Simulation summary

When aqueous [Sc(NO3)(H2O)5]²⁺ (pentagonal bipyramidal, singlet, ligand bound by 2 O; ligand, in any protonation state: nitrate) is calculated with B3LYP-D4/C-PCM with no outer waters, the shortest Sc–O bond distance to the ligand is 2.246 Å, the longest bond length from Sc to the ligand's O is 2.254 Å, the shortest scandium–water bond length is 2.135 Å and the maximum Sc–O(water) bond length is 2.194 Å.